Calculations on an ordered monolayer of the phosphonic acid C4H11O3P (R-PO(OH)2 → RPO3H* + ½ H2, R = butyl) on bare θ-TaN(0001), ending in Ta (Γ = 3.36 molecules nm⁻², 1/cell) with BEEF-vdW on rev-vdW-DF2 geometries (remark: not checked against measurements) yield a work function of the uncoated surface of 5.25 eV.

Calculations on anatase TiO2 (I41/amd) with Cl on 3.12% of the O sites (1.8×10²¹ cm⁻³) (periodic array of neutral dopants, at the undoped r2SCAN lattice, site symmetry m, no spin-orbit coupling) with HSE06 on r²SCAN geometries (remark: this method missed its lab check) yield an optical effective mass (undoped host with as many electrons in rigid bands) of 1.01 m_e and a unscreened plasma energy (undoped host with as many electrons in rigid bands) of 1.58 eV.

With HSE06 ΔSCF on r²SCAN+rVV10 geometries, we obtain for a surface Hf atom (bonded to 5 O, and to I of the adsorbate; 0.8 Å below the adsorbate-free surface's top heavy atom) beside reacted TiI4 (split into I3Ti (on Hf and O) and I (on Hf)) on bare monoclinic HfO2(-111) (coverage 0.76 per nm²) (remark: its lab check passed, but had no case like this; its calibration, in a metal, may not carry over; other products may be lower; less sure for a transition metal in a compound) a core-level Hf 4f7/2 binding energy (from the vacuum level of the adsorbate-free surface, calibrated to one measured line) of 21.40 eV.

Calculations on one Cl atom captured by the Ti monovacancy in Al1 C1 Ti2 in P63/mmc (3-fold Ti-coordinated Cl, one Al atom transferred from the Al to the Ti sublattice) with r²SCAN+rVV10 on rescaled r²SCAN geometries (remark: not checked against measurements; the lone vacancy reconstructs, with one Al atom moved from its own site to a site of Ti) yield a binding energy of interstitial Cl to the vacancy (positive if they attract, without zero-point energy) of 3.72 eV and a binding energy of interstitial Cl to the vacancy (positive if they attract, with zero-point energy from r2SCAN) of 3.73 eV.

Calculations on SiCl* dissociation to Cl* and Si* on CoSi2(110) with mixed Co/Si termination with rev-vdW-DF2 yield a Si-Cl distance in the transition state (breaking bond) of 2.77 Å, a magnitude of the transition state's imaginary frequency (rigid slab) of 127 cm-1, a net Bader charge on the adsorbate in the transition state of -0.21 e and a zero-point correction to the forward barrier of -0.03 eV.

Calculations on the reaction Ir(Me-amd)(CO)2* → Ir(Me-amd)(CO)* + CO* on Ir(111) precovered with 7.4 Si per nm² (1.61 nm² cell, Me-amd: N,N'-dimethylacetamidinate) with rev-vdW-DF2 (remark: this method missed its lab check on clean surfaces' barriers; the barrier may be far too high, as the path may not begin at the reactant's lowest pose) yield an energy of the transition state relative to the gas-phase reactant of -1.21 eV.

Calculations on the loss of one N atom from adsorbed N2O to the Rh(111) surface, leaving NO* and N*, at a chlorine precoverage of 6.0 atoms per nm² (surface cell area 1.01 nm²) with harmonic transition-state theory on RPBE//rev-vdW-DF2 (remark: the barrier may be too high, as the path starts above the reactants' lowest state) yield a log10 of the forward rate constant in s⁻¹ (200 °C) of 3.1, a log10 of the forward rate constant in s⁻¹ (300 °C) of 4.6, a log10 of the forward rate constant in s⁻¹ (400 °C) of 5.7, a log10 of the backward rate constant in s⁻¹ (300 °C, per site at unit coverages) of 1.4 and a log10 of the reaction probability per collision from the gas (300 °C, if the layer doesn't block it) of -11.5.

Calculations on the F–vacancy complex in Pd in Fm-3m (vacancies in thermal equilibrium, F2 partial pressure of 1 bar, neglecting compound formation) with RPBE on rescaled r²SCAN geometries (remark: not checked against measurements; run without spin, though r2SCAN would give the crystal moments) yield a log10 of the solubility in F atoms per host atom (100 °C) of -4.4, a log10 of the solubility in F atoms per host atom (400 °C) of -3.3 and a log10 of the solubility in F atoms per host atom (800 °C) of -2.7.

With r2SCAN, we obtain for an O atom (neighbours Zn at 2.08 Å (which has 5 O), In at 2.11 Å (6 O), In at 2.11 Å (5 O), In at 2.50 Å (6 O)) in amorphous In-Zn oxide (In:Zn = 2:1) (defect-free, quenched sample 5) (remark: not checked against measurements; a learned potential made the glass) an initial-state O 1s binding-energy shift (relative to its element's mean in the defect-free film) of -0.06 eV.

Calculations on the chlorine-on-oxygen substitutional defect in amorphous indium-gallium-zinc oxide (In:Ga:Zn molar ratio of 4:2:3) (oxygen site, original nearest neighbors: Zn 2.08 Å, In 2.11 Å, In 2.18 Å, In 2.21 Å) with r2SCAN (remark: a learned potential made the glass; not checked against measurements; one site in one model) yield a Fermi level, counted upwards from the conduction band minimum, at which the ion takes two electrons and parts into a neutral O vacancy and a distant ion (charge +1) of 0.71 eV.

Calculations on the reaction Hf(CH3NCH2)(N(CH3)2)2(Cp)* → Hf(N(CH3)2)2(Cp)* + CH3NCH2* on Si-terminated HfSi(210) (axes b < c < a) with rev-vdW-DF2 (remark: this method missed its lab check; no saddle was found on the path) yield an energy of the proposed path's top above the adsorbed reactant of 0.30 eV.

Calculations on MgZnO2 (Pmc21) with Zr replacing 6.25% of the Mg atoms, i.e. 1.3×10²¹ Zr atoms per cm³ (atomically ordered alloy, neutral dopants on a regular lattice, r2SCAN cell of the dopant-free crystal, SOC off) with r2SCAN (remark: the same calculation in HSE06 missed its lab check) yield a theoretical change in the band gap (undoped host with as many electrons in jellium) of -0.061 eV, a rise of the absorption edge (undoped host with as many electrons in jellium) of 1.540 eV, an optical effective mass (undoped host with as many electrons in jellium) of 0.599 m_e and a unscreened plasma energy (undoped host with as many electrons in jellium) of 2.47 eV.